[the study of a defect (r2SCAN, against HSE06's band edges)] AgGeSiP3 (Cm), Zn in an interstitial position: ΔE_f of the defect at midgap under optimal growth conditions for its formation = 2.53 eV, interstitial formation energy at mid-gap (elemental reference) = 1.38 eV